First-principles data

ordered HgSe0.75S0.25 (P-43m, no. 215), temperature: 300, grain: 20 / Boltzmann equation in r2SCAN+rVV10 / ⟨Γ/ω⟩ (phonon BTE, r2SCAN, 300 K): 29.20 %